Calculations on calcite-type InBO3 (space group R-3c) with r2SCAN meta-GGA yield a Fröhlich coupling α of the electrons of 1.97, a binding of the electrons' large polaron of 125.6 meV, a Fröhlich coupling α of the holes of 4.51, a binding of the holes' large polaron of 298.0 meV, a mean energy of the longitudinal polar phonons of 62 meV and an electronic permittivity behind the polarons of 3.42.
Calculations on BeGa2O4 (space group Fd-3m) with r2SCAN meta-GGA yield a Fröhlich coupling α of the electrons of 1.36, a binding of the electrons' large polaron of 131.8 meV, an electronic permittivity behind the polarons of 3.57, a static permittivity behind the polarons of 11.3 and a mean energy of the longitudinal polar phonons of 95 meV.
Calculations on orthorhombic Lu1 P2 Rb3 (space group Ibam) with r2SCAN+rVV10 yield a Fröhlich coupling α of the electrons of 1.83, a binding of the electrons' large polaron of 38.1 meV, a Fröhlich coupling α of the holes of 2.89, a binding of the holes' large polaron of 61.3 meV, a mean energy of the longitudinal polar phonons of 20 meV and a static permittivity behind the polarons of 10.2.
With r2SCAN+rVV10, we obtain for orthorhombic K1 P1 Sr1 (space group Pnma) a Fröhlich coupling α of the electrons of 1.08, a binding of the electrons' large polaron of 31.9 meV, a Fröhlich coupling α of the holes of 2.61, a binding of the holes' large polaron of 78.6 meV, a mean energy of the longitudinal polar phonons of 29 meV and a static permittivity behind the polarons of 10.9.
With r2SCAN meta-GGA, we obtain for tetragonal O4 Pt1 S1 (space group P42/m) a Fröhlich coupling α of the electrons of 2.49, a Fröhlich coupling α of the holes of 1.86, a binding of the holes' large polaron of 168.4 meV, a mean energy of the longitudinal polar phonons of 87 meV, an electronic permittivity behind the polarons of 3.63 and a static permittivity behind the polarons of 5.0.